## HfPd₉Ga₂ (P4/mmm)
PBEsol results
single-crystal elastic constant C33: 237.0 GPa
single-crystal elastic constant C44: 96.63 GPa
Hill-averaged Poisson ratio: 0.343
v_L (polycrystal): 4.837 km/s
transverse sound velocity v_t of the polycrystalline aggregate: 2.364 km/s
Θ_D (elastic): 322.2 K

## t-LaVO₄
PBEsol results
single-crystal elastic constant C33: 297.1 GPa
single-crystal elastic constant C44: 34.35 GPa
Hill-averaged Poisson ratio: 0.364
v_L (polycrystal): 5.879 km/s
transverse sound velocity v_t of the polycrystalline aggregate: 2.720 km/s
Θ_D (elastic): 370.5 K